formula & symmetry & case & theory & remark & substitution energy E_sub [eV] \\
\hline
Mg2RuGa & P63/mmc & Co substituting for Ru, 1 in 8 & AM05 & doubtful: it includes the strain energy of another functional's geometry & 0.26 \\